compound  case  theory  remark  decimal log of the ratio of uptake rates on oxidized Co and on SiO₂ at 250 °C
wurtzite CoO(0001) with 5.7 bridging OH per nm², modelling native cobalt oxide, versus amorphous SiO₂ with 4.1 OH per nm²  initial uptake of bis(acetylacetonato)dicarbonylruthenium with no inhibitor, gas-phase precursor at a pressure of 10 Pa  transition-state theory on r²SCAN+rVV10 (no better than guessing on published processes)  this method missed its lab check on sticking probabilities; first steps on ideal surfaces, not a film's selectivity; one patch of a glass that a learned potential made; the slab has a lower form; this approach missed its lab check on selectivity; uptake on SiO2 is rough; uptake on oxidised Co may be too low  4.5